DFT results

gas-phase dissociative electron attachment e⁻ + C6HF5 → C6HF4⁻ (SMILES Fc1[c]cc(F)c(F)c1F) + F, parent molecule: pentafluorobenzene by r²SCAN-D4//ωB97X-D3(BJ) (remark: not checked against measurements) => thermochemical reaction threshold ΔE(0 K) 2.90 eV
gas-phase dissociative ionization e⁻ + Mo(NtBu)2(NH2) → Mo(NtBu)2 + NH2⁺ + 2 e⁻ by ωB97M-V//ωB97X-D3(BJ) (remark: not checked against measurements; a ground state's spin is unsure) => thermochemical reaction threshold ΔE(0 K) 15.19 eV
gas-phase dissociative electron attachment e⁻ + TaEtCl2 → TaCl2 + C2H5⁻ by CCSD(T)//ωB97X-D3(BJ) (remark: not checked against measurements; a ground state's spin is unsure) => thermochemical reaction threshold ΔE(0 K) 3.04 eV
gas-phase reaction e + GaF(OH) → Ga(OH) + F⁺ + 2e by PBE0-D3(BJ)//ωB97X-D3(BJ) (remark: not checked against measurements) => thermochemical reaction threshold ΔE(0 K) 20.61 eV